{"compound": "FePS3", "space_group": "C2/m", "method": "r²SCAN+rVV10", "net spin moment [μ_B/atom]": 0.0}
{"compound": "MgNi₃O₄", "space_group": "#221", "method": "HSEsol", "net spin moment [μ_B/atom]": 0.0}
{"compound": "3R-MoTe2", "space_group": "R3m", "method": "vdW-DF-cx", "net spin moment [μ_B/atom]": 0.0}
{"compound": "WSiP₃", "space_group": "#194", "method": "rev-vdW-DF2", "net spin moment [μ_B/atom]": 0.0}